LDA run on LaNiSb2 (P4/nmm), +0.5% biaxial strain parallel to (110) finished: theoretical energy band gap = 0.0 eV
PBEsol run on Tl2PtBr5Cl (I4mm) (remark: without LO-TO splitting) finished: highest phonon wavenumber at q = 0 (without LO–TO splitting) = 318 1/cm
HSE06 run on CdMn2ZrO6 (R3) finished: volume = 12 Å3/atom
LDA run on La3SbBiAs (C2/c), at 1 GPa finished: density of states within about 0.4 eV of the Fermi energy = 0.209 states/eV per atom
LDA run on Ni5Al (Cmmm), ε = -4.5% along [001], all other strain components zero finished: magnetic moment = 0.2 μB per atom
HSE06 run on TaAs2 (tantalum diarsenide) (P6_422) finished: elastic constant C33 = 187.6 GPa, elastic constant C44 = 30.80 GPa, ν_VRH = 0.352, longitudinal wave velocity of the polycrystalline aggregate = 4.586 km/s, polycrystalline shear wave velocity = 2.190 km/s, Debye temperature ΘD from the average sound velocity = 288.0 K
PET-OMAD-S (machine-learned potential) run on LiCaRuGa3 (R3m) finished: volume = 17 Å3/atom
r²SCAN run on Sc5Rh (C2/m) finished: lowest zone-centre optic mode frequency (negative when imaginary) = 104.6 1/cm
vdW-DF-C09 run on SbS (P-3m1), +1.5% shear strain between [11-20] and [0001] finished: theoretical energy band gap = 0.0 eV
r²SCAN run on YRuCu (Imma), +2% biaxial strain parallel to (001) finished: lowest zone-centre optic mode frequency (negative when imaginary) = 110.2 1/cm
rVV10 run on ZrMo2S8 (P-3m1) finished: hole effective mass (harmonic mean over directions) = 0.699 m_e
v2-sregTM run on Ba2RuGaO6 (Fm-3m) (remark: not the ground state) finished: average electron effective mass = 1.06 m_e
PBEsol run on RbNaMgO2 (C2/c), +3% biaxial strain in the (001) plane finished: lowest zone-centre optic mode frequency (negative when imaginary) = 43.49 1/cm, mean clamped-ion dielectric constant = 3.096, direction-averaged n(0) = 1.760
DD-RSH-CAM run on Rb2MgSnSe4 (I-4) finished: theoretical minimum vertical band gap = 3.567 eV
PBEsol run on Li3TaO4 (lithium orthotantalate) (C2/m), biaxially strained by -3% in the (001) plane, cell otherwise fixed finished: mean NN distance = 1.973 Å, distance from tantalum to the closest atom in its first coordination shell = 1.938 Å, maximum first-shell bond length around tantalum = 2.005 Å
r2SCAN+D3(BJ) run on SrOBr (C2/m) finished: volume = 24 Å3/atom
PBEsol run on Sr3VBiO8 (R3m) finished: average electron effective mass = 0.33 m_e
r²SCAN run on Ba2HgP2 (I4/mmm) finished: average electron effective mass = 0.39 m_e
MS1 run on CsCuF5 (Immm) finished: density of states within about 0.2 eV of the Fermi energy = 0.092 states/eV per atom
SevenNet-0 (machine-learned potential) run on KTlCu4Nb2S8 (Pm) (remark: doubtful: the cell and its end members may not have kept one structure) finished: E_mix (ref. KCu2NbS4 and TlCu2NbS4, both Ama2) = -0.283 meV per atom
PBEsol run on BaSrMgB2S6 (Cm), +1% biaxial strain parallel to (100) finished: elastic strain energy = 1.446 meV per atom, average in-plane normal stress (+ tensile, − compressive) = 1.075 GPa
HSE06 run on Sc2ZrAg3 (P4/mmm), on the lattice of Sc2ZrPd3 finished: theoretical energy band gap = 0.0 eV
LDA run on β-beryllium oxide, ε = +4.5% along [100], all other strain components zero (remark: without LO-TO splitting) finished: highest phonon wavenumber at q = 0 (without LO–TO splitting) = 961 1/cm; vs experiment: unstrained BeO (bromellite, P63mc): highest zone-centre phonon 1097 cm⁻¹ (Raman)
SevenNet-0 (machine-learned potential) run on MgZn2SbAs (C2/m) finished: Debye temperature ΘD from the average sound velocity = 174.6 K